{"formula": "clean monoclinic HfO₂(-111) surface", "case": "surface O atom (bonded to 2 Hf, and to Si of the adsorbate; 0.1 Å above the adsorbate-free surface's top heavy atom) beside reacted SiMe2Cl2 (split into C2H6ClSi (on Hf and O) and Cl (on Hf)), coverage 0.76 per nm²", "xc": "r2SCAN on r2SCAN+rVV10 geometries", "remark": "other products may be lower", "Bader atomic charge q(O) in the electronic ground state [e]": -1.51, "QTAIM charge of O in the presence of the core hole, including the hole's charge [e]": -0.89}